Computed values

Li on the Ga site complexed with S on the N site in wurtzite gallium nitride (P6_3mc, #186) was studied in DFT (r2SCAN), where its binding energy (positive if they attract) (Li_Ga(0) + S_N(+1) → Li_Ga–S_N(+1)) equals 0.98 eV, its binding energy (positive if they attract) (Li_Ga(-1) + S_N(+1) → Li_Ga–S_N(0)) equals 1.30 eV and its binding energy (positive if they attract) (Li_Ga(-2) + S_N(+1) → Li_Ga–S_N(-1)) equals 1.67 eV.
Sr on the Hf site complexed with W on the Hf site in ordered Hf0.5Zr0.5O2 (Pc, #7) (ordered alloy phase) was studied in PBE0 (remark: some electrons of Sr_Hf–W_Hf(-6) may be the host's own; Sr_Hf–W_Hf(-6) may not be converged; some electrons of W_Hf(-4) may be the host's own), where its binding energy (positive if they attract) (Sr_Hf(-2) + W_Hf(-4) → Sr_Hf–W_Hf(-6)) equals -0.58 eV.
Ca on Hf's site next to Sr on Hf's site in monoclinic HfO2 (P21/c) was studied in DFT (r2SCAN) (remark: the host may rearrange around Ca_Hf–Sr_Hf(-1); the host may rearrange around Ca_Hf(0)), where its binding energy (positive if they attract) (Ca_Hf(0) + Sr_Hf(-1) → Ca_Hf–Sr_Hf(-1)) equals 1.10 eV.
Mg on B's site next to a vacancy of B in h-BN (P63/mmc) was studied in DFT (r2SCAN) (remark: Mg_B–v_B(-2) may not be converged; Mg_B–v_B can rearrange into a lower defect; v_B can rearrange into a lower defect), where its binding energy (positive if they attract) (Mg_B(-1) + v_B(-1) → Mg_B–v_B(-2)) equals 1.55 eV.